* tetragonal SrMgAuSi2 (I-4m2): PET-OMat-S (machine-learned potential) elastic stiffness coefficient c44 52.37 GPa, ν (Hill average) 0.222, aggregate compressional wave velocity VP 4.675 km/s, S-wave velocity of the polycrystalline material 2.794 km/s, elastic Debye temperature θD 335.0 K